DFT results

DFT-r2SCAN predicts that HgRhNiIn (F-43m) (with the lattice vectors of MgRhNiIn) has a DOS near E_F (about ±0.2 eV) of 0.577 states/eV per atom, a mean carrier speed at the Fermi energy of 4.935 10⁵ m/s and a maximum local spin moment of 0.000 μB.

DFT-HSE06 predicts that Nb2PdSi2 (Immm) has a DOS near E_F (about ±0.2 eV) of 0.229 states/eV per atom.

r2SCAN+SOC gives TaV2C2 (R-3m) (on the lattice of HfV2C2) a DOS near E_F (about ±0.2 eV) of 0.554 states/eV per atom.

r2SCAN+SOC predicts that BaPdAg2 (R-3m) has a DOS near E_F (about ±0.2 eV) of 0.444 states/eV per atom and a mean carrier speed at the Fermi energy of 6.009 10⁵ m/s.

AM05 predicts that Au2CrO2 (P-3m1) ((0001) plane strained biaxially by -0.5%) (remark: doubtful) has a DOS near E_F (about ±0.2 eV) of 0.513 states/eV per atom.

DFT (LDA) predicts that RuIr7 (Fm-3m) (remark: doubtful) has a DOS near E_F (about ±0.2 eV) of 0.947 states/eV per atom.

DFT-PBEsol gives Au2CuSbSe4 (I-42m) (at a pressure of 1.5 GPa) a DOS near E_F (about ±0.2 eV) of 0.447 states/eV per atom.

WC predicts that BaLaAl2Ge2 (P-3m1) has a DOS near E_F (about ±0.2 eV) of 0.428 states/eV per atom.